r²SCAN+U gives Y2MgSiO6 (space group P2_1/c) a calculated band gap of 5.41 eV. DFT (r2SCAN) predicts that Lu3InC (space group P6_3/mmc) has a calculated band gap of 0.00 eV. DFT (r2SCAN) predicts that Al6O8(O2) (space group P-1) has a calculated band gap of 4.13 eV. hybrid DFT (HSE06) gives Cu4I3Br (space group Cm) a calculated band gap of 1.67 eV. hybrid DFT (HSE06) predicts that BaTiN2 (space group P4/nmm) has a calculated band gap of 1.74 eV. hybrid DFT (HSE06) predicts that CsFeSiO4 (space group Pmc2_1) has a calculated band gap of 4.56 eV. hybrid DFT (HSE06) predicts that strontium iodide (SrI2) (space group Fm-3m) has a calculated band gap of 4.06 eV. hybrid DFT (HSE06) gives Li5AsO (space group Pna2_1) a calculated band gap of 2.53 eV. r²SCAN+U gives NaCoTaO4 (space group Pc) a calculated band gap of 1.00 eV. DFT (r2SCAN) gives Mn3FeGe3 (space group P-1) a calculated band gap of 0.00 eV. DFT (r2SCAN) predicts that Cu2Be2O5 (space group Pm) has a calculated band gap of 0.00 eV. DFT (r2SCAN) gives Ca2AlAsO6 (space group P2_1/c) a calculated band gap of 3.52 eV. GW (G0W0 from r²SCAN) predicts that Rb4Ti2NH2OF15 (space group P1) has a calculated band gap of 8.05 eV. DD-RSH-CAM with spin-orbit coupling predicts that Ba2Sr3(BO3)3Cl (space group C222_1) has a calculated band gap of 7.64 eV. r²SCAN+rVV10 predicts that Ga2IrO5 (space group C2/c) has a calculated band gap of 0.00 eV. DD-r²SCANH with spin-orbit coupling predicts that LaMgInTe4 (space group I-4) has a calculated band gap of 1.70 eV. DFT (r2SCAN) predicts that Co2MnO5(OH) (space group Cm) has a calculated band gap of 0.43 eV. HSE06 with spin-orbit coupling gives GeTeSe (space group P2_1/m) a calculated band gap of 0.22 eV. hybrid DFT (HSE06) gives B3O3N (space group Pmc2_1) a calculated band gap of 9.03 eV. DFT (r2SCAN) predicts that CaCuNiTe3 (space group Ama2) has a calculated band gap of 0.00 eV. hybrid DFT (HSE06) gives ZrB2P2 (space group P-6m2) a calculated band gap of 0.00 eV. DFT (r2SCAN) predicts that InZr3N5 (space group Pbam) has a calculated band gap of 0.64 eV. r²SCAN+U predicts that Na2BaMn(PO4)2 (space group P-3m1) has a calculated band gap of 4.45 eV. r²SCAN+rVV10 predicts that germanium dioxide (GeO2) (space group P4_12_12) (ISPIN = 1) has a calculated band gap of 4.12 eV. In the lab, GeO2 (rutile, P42/mnm) shows a band gap of 4.68 eV.